Simulation summary

CuCaSrO2Cl2 (#107) by r2SCAN+U -> Cu 3d electron count per atom (filled states) 9.2, DOS-weighted average of E − E_VBM over occupied Cu 3d states -3.62 eV, O 2p electron count per atom (filled states) 5.3, DOS-weighted average of E − E_VBM over occupied O 2p states -2.46 eV, Cl 3p electron count per atom (filled states) 5.7, DOS-weighted average of E − E_VBM over occupied Cl 3p states -3.20 eV
Al3Cu2PdZr2Sc (#38) by r2SCAN -> volume 16.9 Å3/atom
La2Ni2Al intermetallic (#71) by r2SCAN -> La-site Vzz 8.49 ×10²¹ V/m², La quadrupolar asymmetry parameter ηQ 0.36, magnitude of e²qQ/h at the La site 42.3 MHz, max. NQR freq. (La) 8.94 MHz, Ni-site Vzz 5.91 ×10²¹ V/m², Ni quadrupolar asymmetry parameter ηQ 0.00
potassium zinc arsenide KZnAs (#187) by r2SCAN+rVV10 -> As 4p electron count per atom (filled states) 4.7, DOS-weighted average of E − E_VBM over occupied As 4p states -2.10 eV
C14H8Cu2N14 (#14) by r2SCAN+rVV10 -> maximum spin moment within an atomic sphere 0.70 μ_B, energy of the most stable non-altermagnetic spin configuration with respect to the most stable altermagnetic one -2.7 meV per magnetic atom
thallium gadolinium telluride Tl9GdTe6 (#87) by r2SCAN+rVV10 -> magnetic moment per atom 0.44 μB per atom
Ba2AmZrO6 (P4/mmm) by r2SCAN -> distance between the nearest zirconium and oxygen atoms 2.09 Å, distance between the nearest americium and oxygen atoms 2.13 Å, distance between the nearest barium and oxygen atoms 3.04 Å
NaTl2TmF6 (C2/m) by r2SCAN (remark: 4f levels left out) -> computed band gap 4.83 eV
Hf8Zr3 (R-3m) by r2SCAN -> Fermi-level DOS projected onto Hf 5d orbitals (per eV per Hf atom) 1.12, Fermi-level DOS projected onto Zr 4d orbitals (per eV per Zr atom) 1.20
Y3PtGa5 intermetallic (#189) by r2SCAN -> N(EF) including spin-orbit coupling 0.23 per eV per atom
Y3Cu2Zn4 intermetallic (#12) by r2SCAN -> ε2 at 0.5 eV excluding the intraband (Drude) term 73, ε2 at 0.75 eV excluding the intraband (Drude) term 48, ε2 at 1 eV excluding the intraband (Drude) term 30, ε2 at 1.25 eV excluding the intraband (Drude) term 22, ε2 at 1.5 eV excluding the intraband (Drude) term 15, ε2 at 2 eV excluding the intraband (Drude) term 7.8
Zr6RuIn2 intermetallic (#189) by r2SCAN -> bulk modulus B 103 GPa